compound	space group	theory	remark	calculated electronic band gap [eV]
CrSiO3	Pmma, no. 51	HSE06	not the ground state	3.06